We ran PBEsol ΔSCF on r2SCAN+rVV10 geometries on a surface Zn atom (bonded to 4 O; 2.5 Å below the adsorbate-free surface's top heavy atom) beside intact adsorbed InCl3 on amorphous InGaZnO$_4$ with 6.9 OH groups/nm² (surface concentration Γ = 0.86 nm⁻²) (remark: its lab check passed, but had no case like this; one small patch, and a learned potential made the glass; the surface is metastable, as it has a lower form; partly dissociated, with a bond stretched by over 18%; its calibration, in a metal, may not carry over; a bond of the surface opens) and found that its Zn 2p3/2 core-electron binding energy (CEBE) from the adsorbate-free substrate's vacuum level on a scale anchored to one measured line is 1025.92 eV.

We ran HSE06 on the Ag interstitial (Ag$_{\mathrm{i}}$) in alpha-quartz silicon dioxide (charge +2, spin 1/2, about C2 symmetry, nucleus: Si with 4 O at 1.59 to 1.66 Å, 3.36 Å from the atom with the most spin, mean of 2 alike) and found that its Voronoi spin population of the atom is 0.000 electrons.